DFT results

cubic Cu (copper) [No. 225], substitutional-interstitial Ni-H pair (Ni on the Cu site), 108-site supercell | DFT (r2SCAN) (remark: not checked against measurements; only an order of magnitude, with no vibrational entropy) | log₁₀ K_pair at 100 °C (dilute-limit equilibrium ratio of pair concentration to the product of isolated-solute concentrations, all per host atom): 3.3 | log₁₀ K_pair at 400 °C (dilute-limit equilibrium ratio of pair concentration to the product of isolated-solute concentrations, all per host atom): 2.3
cubic Mo (molybdenum) [No. 229], Cu_Mo–S_Mo defect pair, 108-site supercell | PBEsol on rescaled r2SCAN geometries (remark: not checked against measurements; only an order of magnitude, with no vibrational entropy) | log₁₀ K_pair at 100 °C (dilute-limit equilibrium ratio of pair concentration to the product of isolated-solute concentrations, all per host atom): 3.8 | log₁₀ K_pair at 400 °C (dilute-limit equilibrium ratio of pair concentration to the product of isolated-solute concentrations, all per host atom): 2.1